DFT results

formula, method, interface energy [J/m²]
TiGa3 on Si(110), DFT (r2SCAN), 1.06
interface between YGa and CdTe(001), DFT (r2SCAN), -0.97
interface between NiSi and CdZnTe2(001), DFT (r2SCAN), 1.33
interface between Ni2B and GaAs(001), DFT (r2SCAN), 1.50
interface between α-FeSi2 and N-terminated diamond(111), DFT (r2SCAN), 5.59
interface between ScCo and InGaAs2(001), DFT (r2SCAN), -0.14
Nb on Si(110), DFT (r2SCAN), -0.14
Sc3RuC4 on GaSb(001), DFT (r2SCAN), 0.01